Calculated properties

rock-salt LaSe (Fm-3m), neutral Se vacancy (VSe), 32-atom supercell by DFT (LDA) → N(E) within ~0.4 eV of E<sub>F</sub> 0.633 states/eV per atom